Computed values

Crystal  Space group  Theory  n-type dopability limit below the conduction-band minimum (CBM) [eV]  p-type Fermi-level pinning energy above the valence-band maximum [eV]  min(n-type doping limit below CBM, p-type doping limit above VBM) [eV]
CuIn3P2Te2  No. 115  the study of doping limits (r2SCAN, against HSE06's band edges)  -0.05  0.09  -0.05